At the DD-PBE0 on HSE06 geometries level, the Y–Zr complex (Y_Al–Zr_Al) in AlN (charge 0, spin 1/2, about Cs symmetry, nucleus: Al with 4 N at 1.86 to 1.90 Å, 3.21 Å from the atom with the most spin, mean of 2 alike) (remark: the sign means little, as η is near 1) shows a quadrupole coupling eQVzz/h of ²⁷Al of 2.12 MHz.